DFT results

Cd5NiO6 in C2/m by AM05 => net spin moment 0.17 μB per atom
CuAu-I-type PdMn by LAK => net spin moment 0.00 μB per atom
tetragonal Rh$_{4}$Cr in #87, -0.5% [100] uniaxial strain by WC => net spin moment 0.33 μB per atom
monoclinic Ni$_{10}$PtFe in #12, -2.4% [010] uniaxial strain by HSE => net spin moment 1.05 μB per atom
tetragonal Sn$_{2}$Co$_{2}$Ba in #139 by r²SCAN => net spin moment 0.60 μB per atom
orthorhombic Ir$_{2}$VTaO$_{8}$ in #71, under biaxial strain of -0.5% in the (001) plane by r2SCAN+rVV10 => net spin moment 0.05 μB per atom
orthorhombic CoCeSi$_{2}$ in #63 by rVV10 => net spin moment 0.09 μB per atom
Ti4MoCu3 in P4/mmm by GGA-PBEsol => net spin moment 0.21 μB per atom
trigonal Bi$_{2}$Mn$_{2}$Eu in #164 by SOGGA (remark: not the ground state) => net spin moment 3.06 μB per atom
trigonal GdCa$_{2}$O$_{3}$ in #164 by PBEsol+U (remark: not the ground state) => net spin moment 1.20 μB per atom
tetragonal Mo$_{2}$SrO$_{4}$ in #141 by r²SCAN => net spin moment 0.00 μB per atom
CrAuSe4 in P2/m by r²SCAN => net spin moment 0.00 μB per atom
rhombohedral FeVO$_{3}$ in #161 by r2SCAN+rVV10 => net spin moment 1.18 μB per atom [observed: FeVO3 (phase not stated): saturation moment per atom = 0.03 μB (4.2 K, at 11 kG, weak net moment, vibrating coil magnetometer)]
tetragonal FeCrTa2 in P4/mmm, tetragonal by BEEF-vdW => net spin moment 0.07 μB per atom
trigonal FeNa$_{2}$O$_{2}$ in #164 by PBEsol+SOC (remark: not the ground state) => net spin moment 0.93 μB per atom
Sr2MnO2F2 in I4/mmm by BLYP (remark: not the ground state) => net spin moment 0.45 μB per atom
tetragonal AgCd$_{2}$Fe in #123, under biaxial strain of +2% in the (001) plane by r²SCAN => net spin moment 0.71 μB per atom
CsCl-type RhMn, under biaxial strain of +0.8% in the (110) plane by r²SCAN => net spin moment 2.08 μB per atom
trigonal Ce$_{2}$BaSe$_{3}$ in #164 by optB86b-vdW => net spin moment 0.36 μB per atom
trigonal MnSr$_{2}$I$_{6}$ in #162 by r²SCAN => net spin moment 0.56 μB per atom
rhombohedral RuLiF$_{6}$ in #148 by LDA => net spin moment 0.37 μB per atom
rhombohedral MoNiMn$_{2}$O$_{6}$ in #146 by r2SCAN-L (remark: doubtful) => net spin moment 0.68 μB per atom
MnBeGeSiAs4 in I-4 by HSE => net spin moment 0.62 μB per atom
γ′-Ni3Al in Pm-3m, +1.6% biaxial strain in the (001) plane, other dimensions held by GGA-PBEsol => net spin moment 0.18 μB per atom [observed: unstrained Ni3Al (Pm-3m): saturation moment per atom = 0.0563 μB (magnetization measurement)]
rhombohedral CoSrF$_{6}$ in #166, +0.75% [1-100] uniaxial strain by GGA-PBEsol => net spin moment 0.12 μB per atom
cubic CoRhMnSi in #216 by LDA => net spin moment 1.24 μB per atom
cubic FeTi$_{3}$Co$_{4}$ in #229 by optB88-vdW => net spin moment 0.66 μB per atom
trigonal Ga$_{2}$Ni$_{9}$Ge in #164 by r2SCAN+rVV10 => net spin moment 0.19 μB per atom
L12 InNi$_{3}$, uniaxial strain ∥ [110]: +2%, transverse dimensions constant by r2SCAN+rVV10 => net spin moment 0.24 μB per atom
monoclinic V$_{2}$NiO$_{6}$ in #12 by PBEsol+U+SOC => net spin moment 0.22 μB per atom
MgCu2WO6 in R3 by r²SCAN => net spin moment 0.20 μB per atom
Co3NiFe4 in Im-3m by GGA-PBEsol => net spin moment 2.08 μB per atom